Within PBE+U, Ba₂EuGd₄O₉ [R3] is found to have a max. atomic spin moment ms of 6.850 μ_B.
Within PBE, BaCuB₂O₅ [C2] (+3% biaxial strain in the (001) plane) is found to have a max. atomic spin moment ms of 0.593 μ_B, a strain energy of 8.211 meV per atom and an average of the two in-plane principal stresses (tension taken as positive) of 3.423 GPa.
Within PBE+U, NaCoSi₂O₆ [C2/c] is found to have a max. atomic spin moment ms of 3.120 μ_B.
FeSe2 [P-3m1] was studied in HSE06 (remark: not the ground state), where its max. atomic spin moment ms equals 2.634 μ_B.
CsAg₃Co₄F₁₂ [Amm2] was studied in PBE+U, where its max. atomic spin moment ms equals 2.770 μ_B.
V₇Ru₆P₈ [P6/m] was studied in PBE, where its max. atomic spin moment ms equals 0.930 μ_B.
Cs₄MnAs₂Cl₁₂ [R3̄m] (-1.5% uniaxial strain along [1-100]) was studied in PBEsol, where its max. atomic spin moment ms equals 4.189 μ_B, its strain energy equals 0.535 meV per atom and its uniaxial stress (+ tensile, − compressive) equals -0.411 GPa.
sarcopside-type Ni₃P₂O₈ was studied in r²SCAN, where its max. atomic spin moment ms equals 1.667 μ_B.
La₂ScTiO₆ [P4/mmm] (at 8 GPa) was studied in RPBE (remark: doubtful), where its max. atomic spin moment ms equals 0.265 μ_B.
Within PBE+U, NaHgNiF₆ [P3̄1c] is found to have a max. atomic spin moment ms of 2.310 μ_B.
BaSrFeBiO₆ [F4̄3m] was studied in r²SCAN, where its max. atomic spin moment ms equals 2.878 μ_B.
Within PBEsol, GdScO₃ [P3m1] is found to have a max. atomic spin moment ms of 6.766 μ_B.
Within r²SCAN, Ba₃CrO₄F [I4/mcm] is found to have a max. atomic spin moment ms of 2.720 μ_B.
NiP2SnSe6 [C2] was studied in LDA, where its max. atomic spin moment ms equals 0.939 μ_B.
Mn₂CoNiSb₂ [R3m] (+1.6% biaxial strain in the (11-20) plane, other dimensions held) was studied in PBE, where its max. atomic spin moment ms equals 3.562 μ_B, its strain energy equals 6.508 meV per atom and its average of the two in-plane principal stresses (tension taken as positive) equals 3.767 GPa.
Within PBEsol, NaCrO₂ [C2/m] (at 12 GPa) is found to have a max. atomic spin moment ms of 2.613 μ_B.
MnCoAs [P4/nmm] was studied in r²SCAN, where its max. atomic spin moment ms equals 3.368 μ_B.
Mg₃FeSi₂O₈ [Pmc2₁] (+2.25% uniaxial strain along [010]) was studied in r²SCAN, where its max. atomic spin moment ms equals 3.658 μ_B, its strain energy equals 4.263 meV per atom and its uniaxial stress (+ tensile, − compressive) equals 6.080 GPa.
Within PBE+U, BaY₂MnO₅ [I4/mcm] is found to have a max. atomic spin moment ms of 4.440 μ_B.
Fe₅Co₄Ni [R3̄m] was studied in rSCAN, where its max. atomic spin moment ms equals 2.980 μ_B.
Within HSE06@PBE, K₂ReBr₆ [Fm3̄m] (on the lattice of K2ReCl6) is found to have a max. atomic spin moment ms of 2.172 μ_B.
Hf₂TiVO₈ [Cm] (-1.5% uniaxial strain along [001]) was studied in r²SCAN, where its max. atomic spin moment ms equals 1.011 μ_B, its strain energy equals 1.897 meV per atom and its uniaxial stress (+ tensile, − compressive) equals -2.917 GPa.
HfVO₄ [P4̄m2] was studied in LDA+U, where its max. atomic spin moment ms equals 1.054 μ_B.
Within LDA+U, ordered MnZr₀.₅Ti₀.₅O₃ [R3] (+2.4% biaxial strain in the (0001) plane) (remark: not the ground state) is found to have a max. atomic spin moment ms of 4.592 μ_B.